First-principles data

MgPb3Se2Te2 [R3m], V_Pb (q = 0) (site 2 of 3), 32 atoms per supercell, pure elements as reference by DFT (LDA) (remark: doubtful: it includes the strain energy of another functional's geometry) => energy of formation 2.43 eV
Sc12GaAl3 [P4/mmm], Mn_Sc (site 3 of 5), 1/24 substitution by DFT (r2SCAN) (remark: doubtful) => ΔE_sub -0.45 eV
MgSc4Ag5 [P4/mmm], V_Ag (q = 0) (site 3 of 3), 40 atoms per supercell, pure elements as reference by SOGGA11 (remark: doubtful: it includes the strain energy of another functional's geometry) => energy of formation 0.92 eV
La2FeSnO6 [R-3], neutral Fe-on-La antisite, 40-atom cell, from the pure elements by r2SCAN+rVV10 (remark: not the ground state; doubtful: the run may have ended in a false, metastable or unconverged electronic or spin state) => energy of formation 6.36 eV
Ti2Co2In [P4/mbm] by DFT (PBEsol) (remark: without LO-TO splitting) => ω_max(Γ) 285 cm⁻¹
Y3Au5 [P-62m] by PET-OMat-S (machine-learned potential) => arithmetic mean of the Voigt and Reuss shear moduli 31.76 GPa, VRH Young's modulus 85.10 GPa, C11 135.6 GPa, C12 70.82 GPa, C13 70.15 GPa, C33 107.9 GPa
IrPt4Pd3 [I4/mmm], (100)-oriented surface, thickness t = 3.9 Å by DFT (PBEsol) (remark: doubtful: the cells may differ in a second way, such as a distortion that only some of them made, so their differences needn't come from the stated change) => specific surface energy 2.23 J/m^2
CsNiF3 [R3m], Mn_Ni (site 1 of 2), 1/6 substitution by DFT (r2SCAN) => ΔE_sub -1.66 eV